Computed values

Within an NMR calculation (GIPAW in r²SCAN-L), tetragonal Ca1 O8 V2 Zr1 (space group I-4m2) (element: O) is found to have a largest span of ¹⁷O's shielding of 590 ppm.
monoclinic Mg4 O5 Zn1 (space group C2/m) (element: O) was studied in an NMR calculation (GIPAW in r²SCAN-L), where its largest span of ¹⁷O's shielding equals 27 ppm.
orthorhombic Mg1 O2 Zn1 (space group Pmc21) (element: O) was studied in an NMR calculation (GIPAW in r²SCAN-L), where its largest span of ¹⁷O's shielding equals 27 ppm.